First-principles data

Formula  Case  Method  Remark  Substrate workfunction (WF) before SAM deposition [eV]
clean Cu(100)  ordered monolayer of the thiol C10H5F17S (R-SH → RS* + ½ H2, R = 1H,1H,2H,2H-perfluorodecyl), 2.25 molecules per nm², 1 per cell  optB88-vdW on rev-vdW-DF2 geometries  not checked against measurements; noisy by about 0.05 eV  4.85